Calculated properties

We ran r2SCAN meta-GGA on Bi2HgSnF5 (P-1) (nonmagnetic calculation) and found that its density is 7.44 g/cc and its cohesive energy is 3.28 eV atom⁻¹.
When epsilon-titanium monoxide is calculated with r2SCAN meta-GGA, the density is 5.17 g/cc, the formation energy with respect to competing phases is -71 meV/atom, the cohesive energy is 6.57 eV atom⁻¹ and the D(EF) is 0.09 per eV per atom. In the lab, TiO (phase not stated) shows a density of 4.888 g/cm³ (298 K) and a cohesive energy of 6.44 eV per atom.